Calculated properties

optB88-vdW//rev-vdW-DF2 run on reaction Rh(C2H4)2(Cp)* → Rh(C2H4)(Cp)* + C2H4* on Rh(211) precovered with 11.2 H per nm², A = 1.78 nm² (remark: the same calculation in rev-vdW-DF2 missed its lab check on clean surfaces' barriers; an adsorbate's ring lies on the surface, and has nearly left its metal; an adsorbed state may be short-lived; further bonds break past the saddle) finished: barrier height from the adsorbed reactant to the transition state = 0.00 eV
optB88-vdW//rev-vdW-DF2 run on the reaction CH3OH* → CH3* + OH* on Ru(0001) precovered with 2.5 acac per nm², 1.59 nm² cell, acac: acetylacetonate (remark: the same calculation in rev-vdW-DF2 missed its lab check on clean surfaces' barriers; the barrier may be too high, as the path starts above the reactants' lowest state; the barrier may be too low, as DFT didn't follow the whole path) finished: barrier height from the adsorbed reactant to the transition state = 1.53 eV, ETS − E(separately adsorbed products) = 2.42 eV, ETS relative to the gas-phase reactant = 0.64 eV
RPBE//rev-vdW-DF2 run on reaction Ir(MeCp)(cod)* → Ir(MeCp)* + cod* on Ir(211) precovered with 7.7 NH per nm², 1.82 nm² cell, cod: 1,5-cyclooctadiene (remark: DFT didn't follow the whole path; the reactant is unbound in this method, so this means little) finished: barrier height from the adsorbed reactant to the transition state = 2.11 eV